rev-vdW-DF2 on r2SCAN+rVV10 geometries run on organosilicate glass (SiCOH) with CH3/Si = 1/3 (Si30C10O55H30 model), one Cl2 molecule, bottleneck site of one supercell, within a ring formed by 13 Si and 13 O atoms, centred 1.66 Å from the closest atom of the undistorted network, shortest contact Cl···H = 2.61 Å (remark: not checked against measurements; the glass is a bond-switching model; a lower path may be missing) finished: barrier to permeation (highest point of the easiest path through the glass, relative to the free gas) = 0.70 eV, barrier to diffusion (highest point of the easiest path through the glass, relative to the lowest site) = 1.21 eV
PBE0-D3(BJ) on r2SCAN+rVV10 geometries run on OSG (SiCOH) with two methyl groups per three Si atoms (modeled as Si27C18O45H54), one HF molecule, diffusion bottleneck in a single cell, its center 1.94 Å from the closest atom of the guest-free glass, closest contact d(H–O) = 2.08 Å (remark: not checked against measurements; the glass is a bond-switching model; one of the path's saddles is unconfirmed, so the barrier may be too low; a lower path may be missing) finished: barrier to permeation (highest point of the easiest path through the glass, relative to the free gas) = -0.08 eV, barrier to diffusion (highest point of the easiest path through the glass, relative to the lowest site) = 0.43 eV